GaGeLi3O5 (Pna21) / r²SCAN / bulk modulus B_0 84 GPa
MgO3Zn2 (1 0 0) (Cmc21) / r2SCAN+rVV10 / VBM depth below vacuum 6.50 eV